Simulation summary

When CoPd2 (Pnma) is calculated with DFT (r2SCAN), the electronic density of states near the Fermi level (within about 0.4 eV) is 0.846 states/eV per atom, the spin polarization P close to the Fermi level is -64.22 % and the maximum local spin moment is 2.213 Bohr magnetons.
When Y<sub>5</sub>Rh<sub>2</sub>O<sub>12</sub> (No. 12) (at 16 GPa) is calculated with optPBE-vdW, the electronic density of states near the Fermi level (within about 0.4 eV) is 0.405 states/eV per atom, the spin polarization P close to the Fermi level is -26.08 % and the maximum local spin moment is 0.730 Bohr magnetons.
When C<sub>12</sub>H<sub>36</sub>Br<sub>2</sub>P<sub>4</sub>Tc (No. 121) (at 2 GPa) is calculated with rVV10, the electronic density of states near the Fermi level (within about 0.4 eV) is 0.056 states/eV per atom, the spin polarization P close to the Fermi level is -81.51 % and the maximum local spin moment is 0.680 Bohr magnetons.
We ran r2SCAN+D3(BJ) on HfV<sub>2</sub>SnS<sub>8</sub> (No. 10) and found that its electronic density of states near the Fermi level (within about 0.4 eV) is 0.378 states/eV per atom, its spin polarization P close to the Fermi level is 79.42 % and its maximum local spin moment is 1.234 Bohr magnetons.
We ran DFT (PBEsol) on Zr<sub>3</sub>Bi<sub>2</sub>Sb (No. 63) and found that its electronic density of states near the Fermi level (within about 0.4 eV) is 0.612 states/eV per atom, its shear modulus (VRH average) is 60.28 GPa, its Hill-averaged Young's modulus is 150.2 GPa, its isotropic Poisson ratio (VRH) is 0.246, its polycrystalline P-wave velocity is 4.361 km/s and its transverse wave speed c<sub>T</sub> in a polycrystalline solid is 2.531 km/s.
We ran vdW-DF3-opt1 on Hf<sub>3</sub>Ru<sub>4</sub>Ge<sub>4</sub> (No. 71) and found that its electronic density of states near the Fermi level (within about 0.4 eV) is 0.655 states/eV per atom.
When Fe10CoPt (P-1) is calculated with DFT (PBEsol), the electronic density of states near the Fermi level (within about 0.4 eV) is 0.795 states/eV per atom, the spin polarization P close to the Fermi level is -4.08 % and the maximum local spin moment is 2.625 Bohr magnetons.
We ran DFT (r2SCAN) on Fe<sub>4</sub>N<sub>3</sub> (No. 139) (no spin) and found that its electronic density of states near the Fermi level (within about 0.4 eV) is 1.482 states/eV per atom.